Computed values

r2SCAN gives N on O's site in amorphous InGaZnO4 of low density (5.53 g/cm³) (at an O site originally bonded to Ga at 1.81 Å, Ga at 1.90 Å, In at 2.14 Å) (remark: a learned potential made the glass; not checked against measurements, and a related check on crystals missed; the RPA puts such levels lower in energy; one site in one model) an E_c − ε(1+/1-) of 0.80 eV.